When an Mo adatom at a close-packed step on Mo(110) with Ge at alternate step-edge sites is calculated with r²SCAN+rVV10 (remark: this method missed its lab check on metal adatoms; the slab's magnetism may be an artefact; the added element's arrangement is assumed; one such structure, met by chance), the atomic adsorption energy with respect to the isolated atom, once incorporated into or reconstructing the surface is -5.518 eV.

When a single Ir adatom at an In-substituted A-type step of Ir(111), with every second edge atom replaced by In is calculated with r²SCAN+rVV10 (remark: this method missed its lab check on metal adatoms; the added element's arrangement is assumed; one such structure, met by chance), the atomic adsorption energy with respect to the isolated atom, once incorporated into or reconstructing the surface is -7.942 eV.

We ran r²SCAN+rVV10 on the Ru monomer on Cu(111) with a quarter of the first-layer atoms replaced by Sb (remark: this method missed its lab check on metal adatoms; the added element's arrangement is assumed; one such structure, met by chance) and found that its atomic adsorption energy with respect to the isolated atom, once incorporated into or reconstructing the surface is -5.253 eV.

We ran rev-vdW-DF2 on a single W adatom on bare tetragonal W2N(001), of the β-Mo2N type (remark: the same calculation in r2SCAN+rVV10 missed its lab check on metal adatoms; the surface is metastable, as it has a lower form; one such structure, met by chance) and found that its atomic adsorption energy with respect to the isolated atom, once incorporated into or reconstructing the surface is -7.756 eV.

We ran r²SCAN+rVV10 on a single molybdenum atom on the ruthenium (0001) surface covered by a full monolayer of hydrogen at fcc hollow sites (remark: this method missed its lab check on metal adatoms; one such structure, met by chance) and found that its atomic adsorption energy with respect to the isolated atom, once incorporated into or reconstructing the surface is -3.467 eV.

We ran PBEsol on the Mo adatom on pseudomorphic 2 ML Cu/Rh(111) (remark: the same calculation in r2SCAN+rVV10 missed its lab check on metal adatoms; functionals disagree on its spin; the added element's arrangement is assumed; one such structure, met by chance) and found that its atomic adsorption energy with respect to the isolated atom, once incorporated into or reconstructing the surface is -4.401 eV.

When one Mo atom adsorbed on Si(111) with each topmost Si atom capped by a single F is calculated with r²SCAN+rVV10 (remark: this method missed its lab check on metal adatoms; functionals disagree on its spin; an idealized termination; one such structure, met by chance), the atomic adsorption energy with respect to the isolated atom, once incorporated into or reconstructing the surface is -3.711 eV.

We ran r²SCAN+rVV10 on the Ru adatom on pseudomorphic 2 ML Pd/W(110) (remark: this method missed its lab check on metal adatoms; the added element's arrangement is assumed; one such structure, met by chance) and found that its atomic adsorption energy with respect to the isolated atom, once incorporated into or reconstructing the surface is -4.633 eV.

We ran r²SCAN+rVV10 on a single Al adatom at an Si-substituted A-type step of Al(111), with every second edge atom replaced by Si (remark: this method missed its lab check on metal adatoms; the added element's arrangement is assumed; one such structure, met by chance) and found that its atomic adsorption energy with respect to the isolated atom, once incorporated into or reconstructing the surface is -3.842 eV.

When a single Co adatom on one-layer MoTe$_{2}$ is calculated with r²SCAN+rVV10 (remark: this method missed its lab check on metal adatoms; one such structure, met by chance), the atomic adsorption energy with respect to the isolated atom, once incorporated into or reconstructing the surface is -3.435 eV.

We ran RPBE on the Ru monomer on Co(0001) with a quarter of the first-layer atoms replaced by Pb (remark: the same calculation in r2SCAN+rVV10 missed its lab check on metal adatoms; the added element's arrangement is assumed; one such structure, met by chance) and found that its atomic adsorption energy with respect to the isolated atom, once incorporated into or reconstructing the surface is -5.570 eV.

When a single Mo adatom on one pseudomorphic layer of Ru grown on Ta(110) is calculated with PBEsol (remark: the same calculation in r2SCAN+rVV10 missed its lab check on metal adatoms; the clean slab's structure differs between functionals; the added element's arrangement is assumed; one such structure, met by chance), the atomic adsorption energy with respect to the isolated atom, once incorporated into or reconstructing the surface is -6.555 eV.

When a single Hf adatom on one-layer MoS$_{2}$ is calculated with r²SCAN+rVV10 (remark: this method missed its lab check on metal adatoms; one such structure, met by chance), the atomic adsorption energy with respect to the isolated atom, once incorporated into or reconstructing the surface is -4.608 eV.